Task: estimate the DFT (PBEsol) result for ordered Hf0.5Zr0.5O2 (space group Cmmm).
Answer: relative total energy (I41/amd phase taken as zero) 8.53 meV/atom

Q: What does DFT (PBEsol) give for low quartz (silica)?
A: The relative total energy (I41/amd phase taken as zero) is -17.97 meV/atom.

Task: estimate the MACE-MPA-0 (machine-learned potential) result for GaMo (space group Pm-3m).
Answer: relative total energy (I41/amd phase taken as zero) 49.75 meV/atom

Q: What does PET-OMat-S (machine-learned potential) give for cuprokalininite (copper thiochromite) (initial space group Fd-3m)?
A: The relative total energy (I41/amd phase taken as zero) is 0.270 meV/atom.